Simulation summary

Q: What does DFT (r2SCAN) give for 74HfO2–9ZrO2–17TeO2 glass (mol%) (remark: a learned potential made the glass)?
A: The total dielectric constant (electronic + ionic) is 18.9.

Q: What does DFT (r2SCAN) give for 69.5In2O3–30.5SiO2 glass (mol%) (remark: a learned potential made the glass)?
A: The total dielectric constant (electronic + ionic) is 14.3.

Q: What does DFT (r2SCAN) give for Si19As15Se66 glass (remark: a learned potential made the glass)?
A: The total dielectric constant (electronic + ionic) is 8.11.

Q: What does DFT (r2SCAN) give for 37Ta2O5–42.5HfO2–12.3SiO2–8.2ZrO2 glass (mol%) (remark: a learned potential made the glass)?
A: The total dielectric constant (electronic + ionic) is 17.9.

Q: What does DFT (r2SCAN) give for 30.4Al2O3–39.1HfO2–14.5Nb2O5–15.9SiO2 glass (mol%) (remark: a learned potential made the glass)?
A: The total dielectric constant (electronic + ionic) is 13.0.

Task: estimate the DFT (r2SCAN) result for 41.5Al2O3–51.9HfO2–6.7Nb2O5 glass (mol%) (remark: a learned potential made the glass).
Answer: total dielectric constant (electronic + ionic) 13.3

Task: estimate the DFT (r2SCAN) result for Si0.55Ca0.18Mg0.18Al0.09O1.261N0.223 glass (remark: a learned potential made the glass).
Answer: total dielectric constant (electronic + ionic) 7.76

Task: estimate the DFT (r2SCAN) result for 38.9In2O3–41.7SnO2–19.4WO3 glass (mol%) (remark: a learned potential made the glass).
Answer: total dielectric constant (electronic + ionic) 14.5